Simulation summary

Formula  Symmetry  Case  Functional  Remark  Result
bare TiN(100) slab  -  reaction Mo(PhEt)2 → Mo(PhEt)* + PhEt* (Mo(PhEt)2 = bis(ethylbenzene)molybdenum) at a full inhibitor layer of acetylacetone (enol) (bound by Hacac → C5H7O2* + ½ H2; 3.4 per nm²), 1.78 nm² surface unit cell, gas-phase pressure of 10 Pa  transition-state theory on rev-vdW-DF2//r2SCAN+rVV10  not checked against measurements; a surface atom is drawn up, over an unknown barrier; from a constrained structure, not a true saddle; the final products' energy is unknown; with estimated vibrations  common logarithm of the net per-site reaction rate in s⁻¹ at 150 °C, competition from other reactions ignored -92.0; common logarithm of the net per-site reaction rate in s⁻¹ at 250 °C, competition from other reactions ignored -74.8; common logarithm of the net per-site reaction rate in s⁻¹ at 350 °C, competition from other reactions ignored -63.0
one Sn atom on free-standing monolayer 1H-MoS2 with two S vacancies, one in each face and as close as they can be  -  -  HSE06+rVV10 on r2SCAN+rVV10 geometries  not checked against measurements; the top is a crossing of two electronic states; assumes that the spin changes freely  penetration barrier through the sheet from the landing site 3.24 eV
ferroelectric o-phase (Pca21) ZrO2 (001) layer between two grounded Ti-terminated TiN (111) contacts  -  film of 6 cation layers, rocksalt TiN strained to the film lattice, monodomain with sharp interfaces, P relative to cubic fluorite, layers numbered from one interface to the other in the direction of P  r2SCAN+rVV10  not checked against measurements  PDOS of cation plane 1 at the Fermi level 0.23 per eV per cation; PDOS of cation plane 2 at the Fermi level 0.021 per eV per cation; PDOS of cation plane 3 at the Fermi level 0.0043 per eV per cation; PDOS of cation plane 4 at the Fermi level 0.022 per eV per cation; PDOS of cation plane 5 at the Fermi level 0.078 per eV per cation; PDOS of cation plane 6 at the Fermi level 0.33 per eV per cation
isolated neutral Sc–Ir atom pair  -  lowest state found, V(r)/(Z_1Z_2e²/4πε_0r)  scalar-relativistic r2SCAN  not checked against measurements  Coulomb screening function at an internuclear distance of 0.7 Å 0.0201; Coulomb screening function at an internuclear distance of 0.8 Å 0.0132; Coulomb screening function at an internuclear distance of 0.9 Å 0.00866
single Li adatom on suspended graphene with a Stone–Wales (55-77) defect  -  -  HSE06+rVV10 on r2SCAN+rVV10 geometries  not checked against measurements  penetration barrier through the sheet from the landing site 3.40 eV
isolated neutral B–Ge atom pair  -  lowest electronic state found, unrestricted calculation  scalar-relativistic r2SCAN  -  net unpaired electron count at an internuclear distance of 0.1 Å 1; net unpaired electron count at an internuclear distance of 0.125 Å 1; net unpaired electron count at an internuclear distance of 0.15 Å 1; net unpaired electron count at an internuclear distance of 0.2 Å 1; net unpaired electron count at an internuclear distance of 0.25 Å 1; net unpaired electron count at an internuclear distance of 0.3 Å 1
a-HfO2 with a surface OH coverage of 6.7 per nm²  -  reaction O-H* + APTES → O-Si(OEt)2(C3H8N)* + EtOH (APTES = (3-aminopropyl)triethoxysilane), 1.19 nm² of surface per supercell  optB88-vdW//r2SCAN+rVV10  r2SCAN+rVV10 missed its lab check on barriers; one patch of a glass that a learned potential made  E_TS − E_IS, with the adsorbed state as initial state (IS) 1.04 eV; saddle-point energy relative to the isolated reactants -1.12 eV
ionizing collision of an electron with a free TiOCl2 molecule producing TiOCl + Cl⁺ + 2e  -  -  PBE0-D3(BJ)//ωB97X-D3(BJ)  not checked against measurements  0 K thermochemical threshold energy 17.48 eV
beta-Si3N4  P63/m, #176  Si-site vacancy, μ_tot(q = -2) = 0 μB, μ_tot(q = -3) = 1 μB  HISS  a lower electronic state was found; one vibration describes it poorly; such values missed their lab check  electron–phonon coupling strength (Huang–Rhys factor) in charge state -2, from the geometry of charge state -3 28; ħΩ (charge -2, -2/-3 configuration coordinate) 98 meV; electron–phonon coupling strength (Huang–Rhys factor) in charge state -3, from the geometry of charge state -2 91; ħΩ (charge -3, -2/-3 configuration coordinate) 37 meV
orthorhombic antipolar ZrO2 (space group No. 61, Pbca) containing nickel on 3.12% of its cation sites and charge-balancing oxygen vacancies on 1.56% of its O sites  -  0 GPa, Zr31NiO63 quasirandom supercell, single configuration  DFT (LDA)  not checked against measurements  energy relative to the polar orthorhombic Pca2_1 phase -4.1 meV per formula unit
rhodium silicide (RhSi)  P213, #198  Si_Rh–V_Rh defect complex  RPBE + transition-state theory with r2SCAN vibrations  the same calculation in r2SCAN missed its lab check on diffusion in compounds; a lower path may exist  log10 D_d (D_d in cm²/s, diffusivity of the defect itself, T = 300 °C) -22.8
P4mm PbTiO3(001) slab between two SrO-terminated SrRuO3(001) electrodes held at the same potential  -  21 cation planes thick, ending in TiO2, cubic perovskite SrRuO3 strained to fit the film, abrupt single-domain model, planes counted from the interface that the polarization points away from  r2SCAN+rVV10  not checked against measurements  polar cation–anion offset (out of plane, cation plane no. 7) 0.19 Å; polar cation–anion offset (out of plane, cation plane no. 8) 0.23 Å; polar cation–anion offset (out of plane, cation plane no. 9) 0.19 Å; polar cation–anion offset (out of plane, cation plane no. 10) 0.23 Å; polar cation–anion offset (out of plane, cation plane no. 11) 0.19 Å; polar cation–anion offset (out of plane, cation plane no. 12) 0.23 Å
atomic Cl adsorbed on Si-terminated C54-TiSi2(111) precovered with 18.4 Si per nm²  -  1.36 nm² cell  rev-vdW-DF2  this method missed its lab check on clean surfaces; the surface itself rearranges; the layer rearranges into a lower form than its reference; an adsorbed state may be short-lived; the layer is metastable  adsorption energy E_ads (negative = bound) -4.07 eV; change in adsorption energy relative to the clean surface (positive = weaker binding) -0.78 eV
gas-phase reaction PMe2(OMe) → PMe2 + OMe  -  -  PBE0-D3(BJ)  -  R(P-O_LG) in the reactant, LG = leaving group 1.656 Å; sum of Wiberg-Mayer bond orders to the leaving ligand 0.81; relaxed force constant of the cleaved bond, before cleavage 395 N/m; total Bader charge of the departing ligand in the reactant complex -0.77 e; D_e (frozen fragment geometries) 353 kJ mol⁻¹
carbon-doped InP (F-43m) with a dopant concentration of 6.1×10²⁰ atoms/cm³ (3.12% of the indium replaced)  -  periodic array of neutral dopants, at the undoped r2SCAN+rVV10 lattice, site symmetry 3m, no spin-orbit coupling  DFT-r2SCAN  not checked against measurements; another form is close in energy, and other methods may prefer it  computed mean energy of the in-gap dopant band (majority spin, VBM = 0) 0.26 eV; computed E_bottom(in-gap impurity band, majority spin) − E_V 0.19 eV; computed upper edge of the majority-spin impurity band in the gap, measured from the valence band maximum 0.34 eV; majority-spin in-gap impurity band (IB) filling factor 100 %; weight of the majority-spin in-gap impurity states on the C site 25 %; percentage of the dopant-induced majority-spin band in the gap residing on the atoms next to carbon 19 %
H-terminated Ge(001)-(2×1) except at the reaction site  -  reaction Ge2H6(g) → GeH3* + GeH3* (dissociative adsorption; GeH3 goes to the Ge atom and GeH3 to the Si atom) at the two atoms of one dimer (bare Ge and bare Si), slab model with a 2.56 nm² lateral cell  rev-vdW-DF2//r2SCAN+rVV10  r2SCAN+rVV10 missed its lab check on barriers  surface reaction barrier from the adsorbed reactant, E_act 0.80 eV; energy of the transition state above the separated reactants 0.26 eV; overall energy barrier (largest rise from any state to a later one) 0.80 eV
C substituting for Si at the Σ5 (210)[001] symmetric tilt grain boundary in fluorite NiSi2  -  substituting for Si 0.7 Å from the boundary plane, one solute atom per 1.30 nm²  DFT-r2SCAN  not checked against measurements; the solute relaxes over 1 Å off that site  energy change on moving the solute from a substitutional site in bulk NiSi2 to the segregation site -1.60 eV
Si incorporated on an interfacial Al lattice site in a commensurate Al3Sc(111)/Ti(0001) heterostructure  -  A = 0.87 nm² per solute, coincidence lattice of 1:4 surface meshes, azimuthal rotation 0°, Ti strained by -1.6% and -1.6%  DFT-r2SCAN  not checked against measurements; an idealized interface, with no sites tried inside the Ti; a lower structure may exist; a lower, rearranged form isn't counted  minimum segregation energy over all sites, relative to a substitutional site in bulk Al3Sc (negative if bound) -0.49 eV
reaction Al(N(CH3)2)Cl* → Al(N(CH3)2)* + Cl* on Al-terminated θ-CuAl2(001)  -  -  r2SCAN+rVV10//rev-vdW-DF2  this method puts whole depositions too far uphill  surface reaction energy ΔE, each adsorbate in its own cell 0.64 eV
an isolated pair of neutral Mn and Xe atoms  -  lowest electronic state found, relative to the separate atoms  scalar-relativistic LDA  not checked against measurements  V(r = 1.3 Å) 48.11 eV; V(r = 1.4 Å) 32.16 eV; V(r = 1.5 Å) 21.62 eV; V(r = 1.6 Å) 14.52 eV; V(r = 1.8 Å) 6.685 eV; V(r = 2 Å) 3.160 eV
a-InZnO (In:Zn = 1:1)  -  O atom (bonded to 3 In and 1 Zn; 2.37 Å from the defect) at an O vacancy holding one H (charge -1; as H on metal; the missing O was bonded to 3 In and 1 Zn; nearest metals In at 1.7 Å, In at 2.3 Å, In at 2.5 Å, In at 2.5 Å and Zn at 3.5 Å)  DFT-r2SCAN  not checked against measurements; a learned potential made the glass; it may ionize in a larger cell; metals trap two of the electrons, and in HSE06 such forms are almost never as stable as charge +1; without the cell's charged background, about 0.2 eV higher per unit of positive charge; with the core hole its sign may differ  initial-state chemical shift of the O 1s binding energy from its mean in the defect-free film -0.08 eV; O 1s binding energy shift in the initial-state approximation, relative to the same atom without the defect -0.01 eV
amorphous In-Ga-Zn-O (In:Ga:Zn = 2:2:1)  -  O atom (bonded to 4 In; 3.34 Å from the defect) at interstitial H (charge -1; as H on metal; nearest metals Zn at 1.6 Å, In at 2.1 Å, Ga at 2.7 Å, In at 2.8 Å and In at 3.3 Å)  DFT-r2SCAN  not checked against measurements; a learned potential made the glass; usually not the lowest form at this charge; includes a lasting rearrangement of the glass; without the cell's charged background, about 0.2 eV higher per unit of positive charge; with the core hole its sign may differ  initial-state chemical shift of the O 1s binding energy from its mean in the defect-free film 0.14 eV; O 1s binding energy shift in the initial-state approximation, relative to the same atom without the defect -0.10 eV
SiGe (F-43m) with Ga on 3.7% of the Si sites (8.7×10²⁰ cm⁻³)  -  ordered alloy, periodic array of neutral dopants, at the undoped r2SCAN lattice, site symmetry -43m  DFT-r2SCAN  not checked against measurements  average Ga nearest-neighbor distance 2.414 Å; displacement of the Ga atom from its ideal lattice site 0.00 Å; avg. NN bond length of the replaced host atom (undoped) 2.402 Å
gaseous TiMeF  -  name: fluoro(methyl)titanium  PBE0-D3(BJ)//ωB97X-D3(BJ)  the singlet is spin-contaminated, so the true gap is probably about twice this  singlet–triplet electronic energy gap (E_S − E_T) 0.39 eV
amorphous In-Ga-Zn-O (In:Ga:Zn = 1:3:6)  -  O atom (neighbours Ga at 1.92 Å (which has 4 O), Zn at 2.02 Å (4 O), Zn at 2.02 Å (4 O), Zn at 2.11 Å (4 O); 2.99 Å from the defect) at interstitial H (charge -1; as H on metal; nearest metals Zn at 1.6 Å, Zn at 1.7 Å, Ga at 2.3 Å, Zn at 2.9 Å and Zn at 3.0 Å)  LAK on r2SCAN geometries  such values missed their lab check; a learned potential made the glass; usually not the lowest form at this charge  nuclear quadrupole coupling constant C_Q of ¹⁷O 2.84 MHz; EFG asymmetry parameter η 0.86
beryllium-doped Hf0.5Zr0.5O2, monoclinic P21/c polymorph, 9.38% cation-site substitution, 4.69% of O sites vacant as compensation  -  0 GPa, Zr15Hf14Be3O61 quasirandom supercell, single configuration  HSE06 on r2SCAN+rVV10 geometries  not checked against measurements  ΔE_HOMO relative to the polar Pca2_1 phase, aligned at the anions 0.08 eV; CBM position referenced to the CBM of the polar Pca21 phase, using anion alignment -0.26 eV
amorphous In-Zn oxide (In:Zn = 1:5)  -  O atom (bonded to 1 In and 3 Zn; 2.82 Å from the defect) at interstitial H (charge -1; as H on metal; nearest metals Zn at 1.7 Å, Zn at 1.7 Å, In at 2.7 Å, In at 3.0 Å and Zn at 3.0 Å)  LAK on r2SCAN geometries  such values missed their lab check; a learned potential made the glass; usually not the lowest form at this charge  nuclear quadrupole coupling constant C_Q of ¹⁷O -2.00 MHz
the reaction Ir(C2H5)F5* → IrF5* + C2H5* on Ir(111)  -  -  harmonic transition-state theory on optB88-vdW//rev-vdW-DF2  the same calculation in rev-vdW-DF2 missed its lab check on barriers; only an estimate, as no saddle converged  log10 of the rate constant of the forward reaction in s⁻¹ at 200 °C -2.9; log10 of the rate constant of the forward reaction in s⁻¹ at 300 °C -0.2; log10 of the rate constant of the forward reaction in s⁻¹ at 400 °C 1.8; log₁₀(k_−1/s⁻¹), reverse step, per site with θ = 1 for each reacting adsorbate, T = 300 °C -2.4
am-InGaZnO4  -  O atom (bonded to 1 In, 1 Ga and 2 Zn; 3.97 Å from the defect) at interstitial H (charge -1; as a hydroxyl; nearest metals Zn at 2.3 Å, Ga at 2.4 Å, Zn at 2.6 Å, Ga at 2.7 Å and Zn at 2.7 Å)  DFT-r2SCAN  not checked against measurements; a learned potential made the glass; the structure isn't a minimum in HSE06; it may ionize in a larger cell; metals trap two of the electrons, and in HSE06 such forms are almost never as stable as charge +1; includes a lasting rearrangement of the glass; without the cell's charged background, about 0.2 eV higher per unit of positive charge; with the core hole its sign may differ  initial-state chemical shift of the O 1s binding energy from its mean in the defect-free film 0.19 eV; O 1s binding energy shift in the initial-state approximation, relative to the same atom without the defect 0.21 eV
Hf2Si2O5N2 in non-crystalline form  -  reaction Si-N + H2O → Si-OH + H-N of one molecule with one Si-N bond, single representative site, d(Si–N) = 1.7 Å, attacked Si coordination: 2 O + 2 N, leaving N coordination: 3 Si, ∠Si–N–Si = 122° and 123° to the breaking bond  r2SCAN on r2SCAN+rVV10 geometries  not checked against measurements; a learned potential made the glass; other bonds change too; the search is unsure in glasses with a metal  energy of the pre-reaction complex relative to the gas-phase molecule and the bare glass -1.28 eV
hydroxylated monoclinic ZrO2(-111), with 4.5 bridging OH per nm²  -  reaction [C6H5N]H* + MoO2Cl2 → [C6H5N]MoO2Cl* + HCl at a full inhibitor layer of aniline (bound by aniline + OH* → C6H6N* + H2O; 2.3 per nm²), less one molecule per cell,, 1.33 nm² cell, gas at 10 Pa  transition-state theory on HSE06-D3(BJ)//r2SCAN+rVV10  not checked against measurements; an upper limit; with estimated vibrations  common logarithm of the net per-site reaction rate in s⁻¹ at 250 °C, competition from other reactions ignored 4.2; common logarithm of the net per-site reaction rate in s⁻¹ at 400 °C, competition from other reactions ignored 4.2; common logarithm of the net per-site reaction rate in s⁻¹ at 550 °C, competition from other reactions ignored 4.1
gaseous CH3Br⁺  -  doublet, cation of: bromomethane  ωB97X-D3(BJ)  -  maximum Hirshfeld spin population on a single H atom 0.04; Hirshfeld ρ_s(Br) 0.89